Calculated properties

We ran r²SCAN molecular dynamics on the recoil ejection of SiH from the surface of bare p(2×2) buckled-dimer (100) surface of silicon modified by adding 0.8 HBr per square nanometer (kick along the outward normal to the group SiH as a whole, which has 3 Si-Si bonds to the surface and whose Si lies 2.02 Å below the highest atom, 1.18 nm² cell at 0 K, one trajectory after a recoil of 8.174 eV) and found that its greatest force pulling the SiH back is 4.76 eV/Å, its rise of the SiH at the greatest force is 1.05 Å, its angle of its flight from the normal (as the SiH comes clear) is 70 degrees, its kinetic energy of its lateral motion (as the SiH comes clear) is 0.55 eV, its kinetic energy of its rotation and vibration (as the SiH comes clear) is 0.04 eV and its kinetic energy of the slab (as the SiH comes clear) is 0.48 eV.